compound, symmetry, case, theory, remark, core-level O 1s binding-energy shift (relative to the same site in the perfect crystal) [eV], core-level O 1s binding-energy shift (relative to the mean over O's sites in the perfect crystal) [eV]
GaInO4Zn, P2/m, "nitrogen substitutional on oxygen, Ga and Zn ordered in rows, charge -1, on the O site with 2 Ga at 1.90 Å and 2 Zn at 1.99 to 2.34 Å, atom: O with 2 Ga at 1.83 to 2.35 Å and 2 Zn at 1.93 to 2.01 Å, 2.8 Å from the defect", PBEsol ΔSCF on r2SCAN geometries, such values missed their lab check, -0.87, -0.78